[PBE+D3(BJ)] HfSe6Te2W3 (Pmm2, #25): E_form = -0.52 eV atom⁻¹
[DFT (PBEsol)] ordered Ge1.5Si1.5N4 (Pm, #6): E_form = -0.67 eV atom⁻¹
[r2SCAN meta-GGA] Cu2Th (P6/mmm, #191): E_form = -0.19 eV atom⁻¹
[DFT (PBE)] TiVO4 (I-4m2), started as F222: E_form = -2.66 eV atom⁻¹